DFT results

Compound	System	Functional	Remark	Quadrupole coupling C_Q of ⁷¹Ga [MHz]
In-Ga-Zn oxide (amorphous, 1:2:1 metal atomic ratio)	Ga atom (bonded to 4 O; 3.27 Å from the defect) at interstitial H (charge +1; as a hydroxyl; nearest metals Ga at 2.3 Å, Ga at 2.6 Å, In at 2.7 Å, Ga at 2.8 Å and In at 3.0 Å)	HSE06 on r2SCAN geometries	such values missed their lab check; a learned potential made the glass	24.6
amorphous Ga-Zn oxide (Ga:Zn = 2:1)	Ga atom (bonded to 4 O at 1.83 to 1.85 Å), defect-free, quenched sample 8	LAK on r2SCAN geometries	such values missed their lab check; a learned potential made the glass	10.4
amorphous indium-gallium oxide (1:5 In:Ga)	Ga atom (bonded to 5 O at 1.88 to 2.08 Å), defect-free, quenched sample 8	r2SCAN with semicore states	such values missed their lab check; a learned potential made the glass	-13.4
amorphous indium-gallium oxide (1:2 In:Ga)	Ga atom (bonded to 4 O at 1.80 to 1.91 Å) (the 3rd highest in coupling of 3 such), defect-free, quenched sample 7	LAK on r2SCAN geometries	such values missed their lab check; a learned potential made the glass; the sign means little, as η is near 1	-19.0